Simulation summary

Compound	Symmetry	System	Theory	Remark	Result
MgAl2CGe	P3m1	-1.2% uniaxial strain along [0001]	WC	-	DOS within ~0.2 eV of EF 0.155 states/eV per atom
CrNiAs2Se6	C2	at 8 GPa	DFT-LDA	-	DOS within ~0.2 eV of EF 0.319 states/eV per atom; electron spin polarization in an energy window around EF -9.16 %; largest local magnetic moment (spin contribution) 1.987 μB
PbSi3C3Sn	P3m1	+0.8% (0001) biaxial strain	optB88-vdW	doubtful: the k-mesh, or the interpolation on it, may be too coarse	DOS within ~0.2 eV of EF 0.212 states/eV per atom
Ti2Fe4SnC	P4/mmm	P = 8 GPa	GGA-PBEsol	doubtful	DOS within ~0.2 eV of EF 0.280 states/eV per atom
fcc Nb	-	-	r2SCAN meta-GGA	-	DOS within ~0.2 eV of EF 1.368 states/eV per atom; Fermi velocity averaged over the Fermi surface 5.202 10⁵ m/s
Zr4CoHg	I422	-	GGA-PBE	-	DOS within ~0.2 eV of EF 1.296 states/eV per atom
InGaNAs	R3m	uniaxial [0001] strain of -1%	GGA-PBE	-	DOS within ~0.2 eV of EF 0.099 states/eV per atom; total energy per atom referenced to zero strain 0.855 meV/atom; applied uniaxial stress (σ > 0 for tension) -1.450 GPa
FeCoNi	P3m1	-	GGA-PBE	-	DOS within ~0.2 eV of EF 1.239 states/eV per atom; Fermi velocity averaged over the Fermi surface 2.425 10⁵ m/s; electron spin polarization in an energy window around EF -72.50 %; largest local magnetic moment (spin contribution) 2.496 μB
Ta2Nb2MoC5	R-3m	-	r2SCAN meta-GGA	-	DOS within ~0.2 eV of EF 0.384 states/eV per atom
BaCaGe2O6	P4/mmm	fixed BaCaSn2O6 cell	GGA-PBEsol	doubtful	DOS within ~0.2 eV of EF 0.135 states/eV per atom
TaW	Cmmm	-	PW91	-	DOS within ~0.2 eV of EF 0.755 states/eV per atom; Fermi velocity averaged over the Fermi surface 6.324 10⁵ m/s
Pt2Pd3Ge2Sn3	P3m1	-	r2SCAN meta-GGA	-	DOS within ~0.2 eV of EF 0.468 states/eV per atom
HfRu2N3	P-3m1	-	r2SCAN meta-GGA	-	DOS within ~0.2 eV of EF 0.556 states/eV per atom
Heusler MnRh2Sn	Fm-3m	-	r2SCAN+rVV10	-	DOS within ~0.2 eV of EF 0.292 states/eV per atom; Fermi velocity averaged over the Fermi surface 6.254 10⁵ m/s; electron spin polarization in an energy window around EF 59.55 %; largest local magnetic moment (spin contribution) 3.999 μB
NiAgCu2In2	P-6m2	-	GGA-PBE	-	DOS within ~0.2 eV of EF 0.329 states/eV per atom
NbAs	P-6m2	-	TPSS	-	DOS within ~0.2 eV of EF 0.198 states/eV per atom; Fermi velocity averaged over the Fermi surface 3.393 10⁵ m/s